Relaxed structures from a DFT study of H at the Σ5 (310)[001] symmetric tilt grain boundary in fcc Al

They can include metastable forms and reference structures, such as a clean host or a free molecule. Learned potentials proposed many of the starting structures, and made any amorphous part.

A bicrystal and its third vector (Al176H), relaxed in r2SCAN:
177
Lattice="7.9893 6.3161 -0.0002 -7.9893 6.3161 0.0002 -0.0007 0.0001 28.5606" pbc="T T T"
Al -0.984 0.885 0
Al -2.985 2.945 0.001
Al 1.013 2.942 0.001
Al -4.983 7.199 0
Al -0.987 7.204 0
Al 3.008 7.205 0
Al -2.987 9.259 0.001
Al 1.008 9.26 0.001
Al -2.984 5.426 1.284
Al 1.009 5.422 1.286
Al 5.004 5.422 1.285
Al 1.011 11.738 1.283
Al -0.987 3.479 1.784
Al 3.008 3.481 1.786
Al -0.988 9.797 1.782
Al 3.007 9.798 1.784
Al 1.013 1.583 2.364
Al -2.984 7.901 2.365
Al 1.01 7.899 2.364
Al 5.004 7.898 2.364
Al -4.981 6.035 3.024
Al -0.987 6.034 3.026
Al 3.008 6.034 3.025
Al 7.002 6.032 3.025
Al -2.983 4.102 3.706
Al 1.011 4.1 3.71
Al 5.005 4.101 3.71
Al 1.011 10.417 3.706
Al -0.987 2.216 4.278
Al -4.981 8.533 4.28
Al -0.987 8.533 4.279
Al 3.008 8.533 4.278
Al -6.977 6.642 4.927
Al -2.985 6.643 4.927
Al 1.011 6.643 4.928
Al 5.006 6.642 4.927
Al -4.98 4.748 5.553
Al -0.987 4.747 5.556
Al 3.009 4.745 5.556
Al -0.986 11.062 5.556
Al -2.984 2.846 6.19
Al 1.01 2.843 6.196
Al -2.984 9.159 6.197
Al 1.01 9.16 6.194
Al -0.985 0.944 6.812
Al -4.981 7.262 6.815
Al -0.988 7.261 6.816
Al 3.008 7.262 6.811
Al -2.985 5.369 7.455
Al 1.009 5.366 7.459
Al 5.006 5.365 7.456
Al 1.013 11.681 7.456
Al -0.986 3.469 8.078
Al 3.006 3.466 8.079
Al -0.989 9.782 8.078
Al 3.006 9.786 8.071
Al 1.01 1.564 8.718
Al -2.986 7.879 8.722
Al 1.007 7.882 8.714
Al 5.01 7.885 8.7
Al -4.984 5.988 9.346
Al 3.006 5.986 9.336
Al 7.006 5.981 9.338
Al -0.985 5.984 9.354
Al -2.981 4.105 9.981
Al 1.007 4.093 9.999
Al 5.001 4.091 9.993
Al 1.009 10.41 9.994
Al 3.008 8.533 10.542
Al -0.984 2.208 10.561
Al -4.988 8.526 10.574
Al -0.991 8.526 10.566
Al 1.018 6.598 11.242
Al 5.019 6.595 11.207
Al -6.985 6.59 11.251
Al -2.986 6.592 11.255
Al -4.986 4.731 11.911
Al -0.989 4.725 11.93
Al 3 4.738 11.905
Al -0.992 11.031 11.906
Al -2.991 2.831 12.439
Al 0.989 2.818 12.506
Al 1.018 9.145 12.495
Al -2.997 9.155 12.503
Al -1.005 0.861 12.99
Al -4.989 7.208 12.997
Al -0.997 7.211 12.992
Al 3.059 7.23 12.97
Al -1.082 3.282 14.282
Al 2.985 3.385 14.281
Al 0.809 5.235 14.29
Al -2.993 5.425 14.281
Al 4.988 5.43 14.283
H 1.887 6.659 14.278
Al -0.992 9.683 14.281
Al 3.027 9.686 14.281
Al 1.011 11.728 14.282
Al -1.007 0.86 15.572
Al -4.99 7.207 15.565
Al -1.001 7.211 15.57
Al 3.054 7.23 15.59
Al -2.994 2.829 16.123
Al 0.987 2.817 16.057
Al 1.016 9.145 16.067
Al -2.999 9.156 16.059
Al -0.993 4.724 16.634
Al -4.988 4.73 16.651
Al 2.996 4.738 16.656
Al -0.994 11.031 16.656
Al -6.988 6.59 17.311
Al -2.99 6.592 17.307
Al 1.014 6.598 17.319
Al 5.015 6.594 17.353
Al -0.986 2.207 18.001
Al -4.991 8.526 17.988
Al -0.993 8.525 17.996
Al 3.005 8.532 18.02
Al -2.985 4.104 18.581
Al 1.004 4.092 18.563
Al 4.998 4.091 18.568
Al 1.006 10.41 18.568
Al -4.986 5.988 19.217
Al -0.988 5.984 19.209
Al 3.003 5.986 19.225
Al 7.003 5.981 19.224
Al 1.007 1.563 19.844
Al -2.988 7.879 19.84
Al 1.004 7.882 19.848
Al 5.007 7.884 19.861
Al -0.989 3.469 20.484
Al 3.003 3.466 20.483
Al -0.991 9.782 20.484
Al 3.003 9.785 20.491
Al -2.987 5.369 21.107
Al 1.006 5.366 21.102
Al 5.003 5.364 21.106
Al 1.01 11.681 21.106
Al -4.984 7.262 21.748
Al -0.991 7.26 21.746
Al -0.988 0.943 21.751
Al 3.005 7.262 21.751
Al -2.986 2.845 22.372
Al 1.008 2.843 22.366
Al -2.986 9.159 22.365
Al 1.007 9.16 22.368
Al -4.983 4.747 23.009
Al -0.989 4.747 23.006
Al 3.006 4.745 23.006
Al -0.989 11.062 23.006
Al -6.979 6.642 23.636
Al -2.987 6.643 23.635
Al 1.009 6.642 23.634
Al 5.004 6.642 23.635
Al -0.989 2.216 24.284
Al -4.983 8.532 24.282
Al -0.989 8.533 24.283
Al 3.005 8.533 24.284
Al -2.986 4.102 24.856
Al 1.009 4.1 24.852
Al 5.003 4.1 24.852
Al 1.008 10.417 24.855
Al -4.984 6.034 25.538
Al -0.99 6.034 25.536
Al 3.006 6.034 25.537
Al 7 6.032 25.536
Al 1.011 1.582 26.198
Al -2.987 7.9 26.197
Al 1.007 7.899 26.198
Al 5.002 7.898 26.198
Al -0.989 3.479 26.778
Al 3.006 3.481 26.775
Al -0.99 9.797 26.78
Al 3.006 9.798 26.778
Al -2.986 5.425 27.278
Al 1.007 5.422 27.276
Al 5.002 5.422 27.277
Al 1.009 11.738 27.278
